First-principles data

compound	case	functional	calculated E_gap [eV]	observed
rock-salt NaBr	+3% biaxial strain parallel to (111), zero out-of-plane strain	HSE06@PBE	5.05	unstrained NaBr (Fm-3m): band gap = 7.7 eV (single crystal)
half-Heusler TiCoSb	(001) in-plane biaxial strain of +1.2%	WC	1.02	-